{"formula": "O vacancy in a TiN(001)/amorphous Al2O3/TiN(001) stack", "case": "in a-Al2O3, 5.3 Å from the outermost atomic plane of the electrode at interface 2, coordinated by 3 Al, 8.6×10¹³ cm⁻²", "xc": "HSE06", "remark": "one site in one model; not checked against measurements", "scavenging energy to move this site's O into the electrode (negative if favourable) (on an inner site of the electrode's N, which is pushed towards the interface or into it) [eV]": 5.52}